Computed values

Crystal	Symmetry	Method	Remark	Result
Li$_{2}$Al$_{2}$SeS$_{3}$	C2	HISS	doubtful	hole eff. mass (directional harmonic avg.) 0.733 m0
Sc$_{3}$Ni$_{2}$Zn	P4/mmm	rMS-RPBEl	-	average DOS within approximately ±0.2 eV of the Fermi level 0.687 states/eV per atom